DFT results

formula & system & theory & remark & result \\
\hline
a-SiO₂ with a surface OH coverage of 4.1 per nm² & reaction [C2H3O2]* + Ta(NMe2)5 → NMe2* + [C2H3O2]Ta(NMe2)4 (Ta(NMe2)5 = pentakis(dimethylamido)tantalum) at a full inhibitor layer of acetic acid (bound by AcOH + OH* → C2H3O2* + H2O; 3.4 per nm²), less one molecule per cell,, 1.45 nm² supercell, gas pressure 10 Pa & transition-state theory on r²SCAN+rVV10 & not checked against measurements; an unconfirmed saddle; one patch of a glass that a learned potential made; the separated products may be too high; the slab has a lower form; with estimated vibrations & log10 of the net rate per site in s⁻¹, ignoring competing reactions (150 °C) -11.1; log10 of the net rate per site in s⁻¹, ignoring competing reactions (250 °C) -9.5; log10 of the net rate per site in s⁻¹, ignoring competing reactions (350 °C) -8.5 \\
pristine (100) surface of TiN & reaction [C2H3O2]* + Ru(tmm)(CO)3 → [C2H3O2]Ru(tmm)(CO)2* + CO (Ru(tmm)(CO)3 = tricarbonyl(trimethylenemethane)ruthenium) at a full inhibitor layer of acetic acid (bound by AcOH → C2H3O2* + ½ H2; 5.6 per nm²), 1.78 nm² supercell, gas pressure 10 Pa & transition-state theory on r²SCAN+rVV10 & not checked against measurements; from a constrained structure, not a true saddle; the final products' energy is unknown; with estimated vibrations & log10 of the net rate per site in s⁻¹, ignoring competing reactions (150 °C) -45.1; log10 of the net rate per site in s⁻¹, ignoring competing reactions (250 °C) -36.9; log10 of the net rate per site in s⁻¹, ignoring competing reactions (350 °C) -31.3 \\
Cu(111) (clean surface) & reaction C2H5S* + H2 → EtSH + H* at a full inhibitor layer of ethanethiol (bound by EtSH → C2H5S* + ½ H2; 6.1 per nm²), 1.48 nm² supercell, gas pressure 10 Pa & transition-state theory on optB88-vdW//r²SCAN+rVV10 & r2SCAN+rVV10 missed its lab check on layers' densities and losses; a higher saddle may lie on the way & log10 of the net rate per site in s⁻¹, ignoring competing reactions (150 °C) -9.1; log10 of the net rate per site in s⁻¹, ignoring competing reactions (250 °C) -6.8; log10 of the net rate per site in s⁻¹, ignoring competing reactions (350 °C) -5.2; log10 of the net rate per site in s⁻¹, ignoring competing reactions (450 °C) -4.1 \\
a-Si₃N₄ with 4.3 NH₂/nm² and 4.3 NH/nm² & reaction [C5H7O2]* + Hf(NEtMe)4 → NEtMe* + [C5H7O2]Hf(NEtMe)3 (Hf(NEtMe)4 = tetrakis(ethylmethylamido)hafnium) at a full inhibitor layer of acetylacetone (enol) (bound by Hacac + NH2* → C5H7O2* + NH3; 3.4 per nm²), less one molecule per cell,, 1.16 nm² supercell, gas pressure 10 Pa & transition-state theory on optB88-vdW//r²SCAN+rVV10 & not checked against measurements; crowded by its periodic images; from a constrained structure, not a true saddle; its edge-sharing tetrahedra may be unusually reactive; one patch of a glass that a learned potential made; the final products' energy is unknown; the slab has a lower form; with estimated vibrations & log10 of the net rate per site in s⁻¹, ignoring competing reactions (150 °C) -36.0; log10 of the net rate per site in s⁻¹, ignoring competing reactions (250 °C) -30.1; log10 of the net rate per site in s⁻¹, ignoring competing reactions (350 °C) -26.1 \\